Simulation summary

intragranular diffusion of Mn in bulk Cu
functional: RPBE+D4
remark: the same calculation in r2SCAN missed its lab check
activation energy for migration of the Mn–vacancy pair on Cu sites: 0.77 eV